Calculations on Al4InP3Se3 (space group Pmm2) (on the lattice of Al4GaP3Se3) with r²SCAN yield a total (electronic + ionic) dielectric constant of 9.1.

With HSE, we obtain for monoclinic NbPt (space group P2/m, monoclinic) a ΔEf of -0.78 eV/atom.

Calculations on cubic Co3AgC (space group Pm-3m, cubic) with GGA-PBEsol yield a ΔEf of 0.21 eV/atom.

With HISS+SOC, we obtain for orthorhombic NbTa2W3 (space group Cmm2, orthorhombic) a density of states within about 0.2 eV of the Fermi energy of 0.656 states/eV per atom.

With r²SCAN, we obtain for In2ZrF6 (space group P-3m1) (remark: doubtful: it includes the strain energy of another functional's geometry) a ΔEf of -3.03 eV/atom.

Calculations on Cr2Mn (space group Cmcm) (+1.6% biaxial strain in the (010) plane, other dimensions held) with r²SCAN yield a minimum optical phonon frequency ω_min at the Γ point (imaginary modes negative) of 121.1 1/cm.

Calculations on hexagonal Ca3Al (space group P-6m2, hexagonal) with HSE (remark: without LO-TO splitting) yield an ω_max(Γ) of 239 1/cm.

Calculations on HgZn4Te4S (space group I-4) with PET-MAD-S 1.6 (machine-learned potential) (remark: without LO-TO splitting) yield an ω_max(Γ) of 277 1/cm.

Calculations on SrAgLiSi2 (space group I-4m2) with r2SCAN+SOC yield a volume per atom of 20.1 Å³ per atom.

Calculations on Rb2NaRhI4Br2 (space group C2/m) (at 4 GPa) with rev-vdW-DF2 yield a theoretical band gap of 0.96 eV.

With HSE, we obtain for Zr3BN (space group R32) (on the lattice of Zr3CN) a density of states within about 0.2 eV of the Fermi energy of 0.388 states/eV per atom.

With r²SCAN, we obtain for tetragonal RhCu2 (space group I4/mmm, tetragonal) a density of states within about 0.2 eV of the Fermi energy of 1.031 states/eV per atom, a Fermi-surface average of vF of 3.269 10⁵ m/s, a Drude plasma energy ħω_p averaged over directions of 5.940 eV, a free-carrier plasma energy in the ab plane of 6.577 eV, a Drude plasma frequency for light polarized along c of 4.396 eV and a mean ρ0 × λ over crystal directions of 7.221 10⁻¹⁶ Ω m².

With LDA, we obtain for Fe9Ge (space group C2/m) (at 5 GPa) a total magnetic moment per atom of 1.98 μB per atom.

With GGA-PBEsol, we obtain for ZrAuAl (space group F-43m) (remark: doubtful: two programs disagree under PBEsol) a volume per atom of 20.3 Å³ per atom.

With HSE, we obtain for cubic PtSe2 (space group Fd-3m, cubic) a theoretical band gap of 1.30 eV. As measured, PtSe2 (1T, P-3m1) has a band gap of 0.62 eV (film, bilayer, scanning tunneling spectroscopy).

With mTASK, we obtain for monoclinic Hg3SbI3 (space group Pm, monoclinic) a hole effective mass mh* harmonically averaged over directions of 0.114 mₑ.

Calculations on tetragonal Cs2Li2SeTe (space group P4mm, tetragonal) with GGA-PBEsol yield a static refractive index n(0) averaged over directions of 2.182 and a ne − no of -0.092.

Calculations on monoclinic Na2LaBiSeS3 (space group Pm, monoclinic) with r²SCAN yield a theoretical band gap of 2.08 eV.

Calculations on tetragonal PtNi2Ga (space group P4/mmm, tetragonal) with GGA-PBEsol (remark: without LO-TO splitting) yield an ω_max(Γ) of 256 1/cm.

With OFR2, we obtain for ZnAsSe (space group P-3m1) a volume per atom of 25.1 Å³ per atom.

Calculations on monoclinic ZnCdOS (space group Cc, monoclinic) with GGA-PBEsol yield an isotropic aggregate VP of 4.799 km/s, a polycrystalline transverse sound velocity of 2.126 km/s and an elastic Debye temperature θD of 276.5 K.

Calculations on V3Ge2Sn (space group Imm2) with AM05 (remark: doubtful: it relaxed to a cell whose proportions differ from the given one's by over 8%) yield a total magnetic moment per atom of 0.18 μB per atom.

With r²SCAN, we obtain for tetragonal MgAg2TiSe4 (space group I-4, tetragonal) (+2.25% [110]/[001] shear strain) (remark: without LO-TO splitting) an ω_max(Γ) of 322 1/cm.

Calculations on trigonal La3As2Bi (space group P-3m1, trigonal) with HISS yield a theoretical band gap of 0.00 eV.